3C-SiC (space group F-43m), (110) surface, 4.6 Å film, hydrogen-capped by revPBE => electron affinity 2.4 eV
MoW₃S₄Te₄, atomically thin sheet by GGA-PBEsol (remark: doubtful) => electron affinity 4.6 eV
InAl₂P₂As (space group Imm2), (100) surface, d_slab = 8.0 Å by GGA-PBEsol => electron affinity 4.2 eV
Sn₄Se₃S₅ (space group Cm), atomically thin sheet, 2 layers thick by HSE06@PBE (remark: doubtful) => electron affinity 5.2 eV
PbSnSeTe (space group R3m), (112̄0) surface, d_slab = 8.8 Å by LDA => electron affinity 4.2 eV
hexagonal diamond Sn (space group P63/mmc), (0001) surface, 7.6 Å film, hydrogen-capped by GGA-PBEsol => electron affinity 4.4 eV
HfGeO4 (space group Cmmm), (100) surface, 13.1 Å film by optB86b-vdW => electron affinity 7.0 eV
SiO2 (space group Cc), (010) surface, 13.1 Å film by HSE06@PBE => electron affinity 4.3 eV [experimental value: SiO2 (amorphous): electron affinity 0.9 eV (300 K, approximate)]